First-principles data

crystal	case	theory	remark	result
the reaction Mo(CO)4* → Mo(CO)3* + CO* on Si-terminated Mo5Si3(110)	-	harmonic transition-state theory on RPBE//rev-vdW-DF2	-	log10 of the forward rate constant in s⁻¹ (200 °C) 11.9; log10 of the forward rate constant in s⁻¹ (300 °C) 12.1; log10 of the forward rate constant in s⁻¹ (400 °C) 12.2; log10 of the backward rate constant in s⁻¹ (300 °C, per site at unit coverages) 5.1
amorphous InGaZnO4 (cooled at 270 K/ps)	Zn atom (bonded to 3 O; to 4 O without the defect; 2.00 Å from the defect) at an O vacancy (charge 0; the missing O was bonded to 2 In, 1 Ga and 1 Zn; nearest metals Ga at 1.6 Å, In at 1.9 Å, Zn at 2.0 Å, In at 2.3 Å and In at 3.6 Å)	r2SCAN meta-GGA	not checked against measurements; a learned potential made the glass; with the core hole its sign may differ	initial-state Zn 1s binding-energy shift (relative to its element's mean in the defect-free film) 0.82 eV; initial-state Zn 1s binding-energy shift (relative to the same atom without the defect) 0.77 eV